Computed values

Crystal	Space group	System	Method	Remark	Result
C	Fd-3m	Hf on C's site, net spin 0 μB at charge 0 and 1 μB at charge -1	HISS	such values missed their lab check	energy released on relaxing charge state 0 from the equilibrium geometry of charge state -1 to its own 0.03 eV; Huang–Rhys factor in charge state 0, starting from the geometry of charge state -1 1.5; accepting-mode phonon energy ħΩ for charge state 0, along the 0/-1 configuration coordinate 19 meV; energy released on relaxing charge state -1 from the equilibrium geometry of charge state 0 to its own 0.72 eV; Huang–Rhys factor in charge state -1, starting from the geometry of charge state 0 39; accepting-mode phonon energy ħΩ for charge state -1, along the 0/-1 configuration coordinate 19 meV
CuAu-I ordered InGaAs2	P-4m2	vacancy on the In sublattice, M_tot = 2 μ_B at q = -1, M_tot = 1 μ_B at q = -2	DFT-r2SCAN	one charge would lose its carrier to a band; from an extrapolated curve; such values missed their lab check	energy released on relaxing charge state -1 from the equilibrium geometry of charge state -2 to its own 0.10 eV; Huang–Rhys factor in charge state -1, starting from the geometry of charge state -2 8.8
4H-carborundum	-	vacancy on the C sublattice, C(k) site, total magnetization 1 μ_B (q = -1) and 0 μ_B (q = -2)	DD-r²SCAN	one charge is never the lowest (negative U); this level is far from its measurements; such values missed their lab check	energy released on relaxing charge state -1 from the equilibrium geometry of charge state -2 to its own 0.62 eV; Huang–Rhys factor in charge state -1, starting from the geometry of charge state -2 21; accepting-mode phonon energy ħΩ for charge state -1, along the -1/-2 configuration coordinate 27 meV; energy released on relaxing charge state -2 from the equilibrium geometry of charge state -1 to its own 0.76 eV; Huang–Rhys factor in charge state -2, starting from the geometry of charge state -1 18; accepting-mode phonon energy ħΩ for charge state -2, along the -1/-2 configuration coordinate 38 meV
zinc-blende GaAs	F-43m	Ni on Ga's site, net spin 2 μB at charge -1 and 1 μB at charge -2	DD-r²SCAN	such values missed their lab check	energy released on relaxing charge state -1 from the equilibrium geometry of charge state -2 to its own 0.14 eV; Huang–Rhys factor in charge state -1, starting from the geometry of charge state -2 9.4; accepting-mode phonon energy ħΩ for charge state -1, along the -1/-2 configuration coordinate 14 meV; energy released on relaxing charge state -2 from the equilibrium geometry of charge state -1 to its own 0.13 eV; Huang–Rhys factor in charge state -2, starting from the geometry of charge state -1 9.0; accepting-mode phonon energy ħΩ for charge state -2, along the -1/-2 configuration coordinate 14 meV
zircon-type hafnium orthosilicate	-	vacancy on the Si sublattice, M_tot = 3 μ_B at q = +1, M_tot = 2 μ_B at q = 0	DD-r²SCAN	the same atoms are lower as another defect; the spin is unsure; such values missed their lab check	energy released on relaxing charge state +1 from the equilibrium geometry of charge state 0 to its own 1.68 eV; Huang–Rhys factor in charge state +1, starting from the geometry of charge state 0 51; accepting-mode phonon energy ħΩ for charge state +1, along the +1/0 configuration coordinate 29 meV; energy released on relaxing charge state 0 from the equilibrium geometry of charge state +1 to its own 1.54 eV; Huang–Rhys factor in charge state 0, starting from the geometry of charge state +1 40; accepting-mode phonon energy ħΩ for charge state 0, along the +1/0 configuration coordinate 34 meV
sinoite (disilicon dinitride oxide)	-	interstitial H atom, M_tot = 0 μ_B at q = +1, M_tot = 1 μ_B at q = 0	DFT-HSE06	a lower electronic state was found; one charge is never the lowest (negative U); from an extrapolated curve; such values missed their lab check	energy released on relaxing charge state 0 from the equilibrium geometry of charge state +1 to its own 3.07 eV
indium gallium zinc oxide (InGaZnO4)	P2/m	Sb on the Ga site, ordered cations, spin moment of 0 μB in the +2 charge state and 1 μB in the +1 charge state	HISS	one charge is never the lowest (negative U); from an extrapolated curve; such values missed their lab check	energy released on relaxing charge state +1 from the equilibrium geometry of charge state +2 to its own 1.25 eV; Huang–Rhys factor in charge state +1, starting from the geometry of charge state +2 40
monoclinic ZrO2	P21/c	W on Zr's site, net spin 2 μB at charge 0 and 3 μB at charge -1	DFT-HSE06	from an extrapolated curve; such values missed their lab check	energy released on relaxing charge state -1 from the equilibrium geometry of charge state 0 to its own 1.23 eV; Huang–Rhys factor in charge state -1, starting from the geometry of charge state 0 42